Simulation summary

Crystal; Symmetry; Method; Remark; Extinction coefficient κ (λ = 589 nm)
hexagonal SnSe2; P63/mmc; PBEsol+D3(BJ); doubtful; 2.787